First-principles data

* Ti2TaRu4Al in P4/mmm, tetragonal: SG4 density of states within about 0.4 eV of the Fermi energy 0.206 states/eV per atom
* Y3VPd12 in P4/mmm, neutral Pd vacancy (site 5 of 5), 32-atom cell: DFT (PBEsol) density of states within about 0.4 eV of the Fermi energy 0.524 states/eV per atom
* Sn2GeTe4 in P-1, triclinic, neutral germanium vacancy, 35-atom cell: r2SCAN meta-GGA density of states within about 0.4 eV of the Fermi energy 0.381 states/eV per atom
* ZrSe in P63/mmc, hexagonal: r2SCAN meta-GGA density of states within about 0.4 eV of the Fermi energy 0.373 states/eV per atom, Voigt–Reuss–Hill shear modulus 71.79 GPa, Young's modulus (Voigt–Reuss–Hill average) 180.5 GPa, stiffness matrix element C11 171.0 GPa, stiffness matrix element C12 93.81 GPa, stiffness matrix element C13 87.83 GPa
* Hf4In2BN in P-3m1, trigonal, selenium atom occupying a boron lattice site, 1 in 4: HSEsol density of states within about 0.4 eV of the Fermi energy 0.285 states/eV per atom
* Y3Ru2In in P4/mmm, tetragonal, lead atom occupying an indium lattice site, 1 in 4: DFT (PBEsol) density of states within about 0.4 eV of the Fermi energy 0.530 states/eV per atom
* Y3TaPt12 in P4/mmm, tetragonal, neutral platinum antisite on the yttrium site (site 2 of 2), 32-atom cell: HISS density of states within about 0.4 eV of the Fermi energy 0.456 states/eV per atom
* CuAl2-type Ta2Ni: HSEsol density of states within about 0.4 eV of the Fermi energy 0.674 states/eV per atom
* Ta5VCrGa in Pmm2, orthorhombic: r2SCAN meta-GGA (remark: doubtful) density of states within about 0.4 eV of the Fermi energy 0.715 states/eV per atom, spin polarisation near the Fermi level -14.72 %, Voigt–Reuss–Hill shear modulus 93.96 GPa, Young's modulus (Voigt–Reuss–Hill average) 239.8 GPa, highest spin moment of any atom 2.585 Bohr magnetons, excess enthalpy over a mechanical mixture of Pm-3 V6CrGa and Pm-3 Ta6CrGa 18.11 meV per atom
* YGe in Pnma, orthorhombic, antimony atom occupying a germanium lattice site, 1 in 16: DFT (PBEsol) density of states within about 0.4 eV of the Fermi energy 0.482 states/eV per atom
* Nb2Mo2S3Se5 in P3m1, trigonal, antimony atom occupying a selenium lattice site (site 2 of 5), 1 in 15: r2SCAN+rVV10 density of states within about 0.4 eV of the Fermi energy 0.568 states/eV per atom
* Hf6C5 in R-3m, rhombohedral, titanium atom occupying a hafnium lattice site (site 2 of 3), 1 in 18: HSE06 hybrid DFT density of states within about 0.4 eV of the Fermi energy 0.314 states/eV per atom
* Hf3TiSe8 in P-3m1, trigonal: DFT-LDA density of states within about 0.4 eV of the Fermi energy 0.219 states/eV per atom
* Hf4BC3 in Pm-3m, cubic, neutral hafnium vacancy (next to 2 B and 4 C), 32-atom cell: DFT (PBEsol) density of states within about 0.4 eV of the Fermi energy 0.314 states/eV per atom
* MgLa4Zn in P4/mmm, tetragonal: MS0 density of states within about 0.4 eV of the Fermi energy 1.160 states/eV per atom
* Zr3NbFe4P4 in Pm: r2SCAN meta-GGA density of states within about 0.4 eV of the Fermi energy 0.614 states/eV per atom, Voigt–Reuss–Hill shear modulus 134.3 GPa, Young's modulus (Voigt–Reuss–Hill average) 335.3 GPa, excess enthalpy over a mechanical mixture of Pnma ZrFeP and Pnma NbFeP 2.960 meV per atom, Poisson's ratio from the Hill-averaged bulk and shear moduli 0.248, longitudinal sound velocity vl (polycrystalline) 7.399 km s⁻¹